Within OFR2, YCoC2 (Amm2) is found to have a D(E) averaged from about 0.2 eV below to about 0.2 eV above E_F of 0.390 states/eV per atom and a mean carrier speed at the Fermi energy of 2.282 10⁵ m/s.